DFT results

According to r2SCAN, Cu8 Pd1 Sc3 in P3m1 has an a-axis length of 4.917 Å and a unit cell dimension c of 8.083 Å.

According to HSE06, Cs3 F1 H2 in Immm has an a-axis length of 4.420 Å, a length of lattice vector b of 6.271 Å, a unit cell dimension c of 13.32 Å, a ρ_calc of 3.774 g/cc, an average nearest-neighbor distance of 3.097 Å and an average bond length from Cs to its 6 closest atoms of 3.135 Å.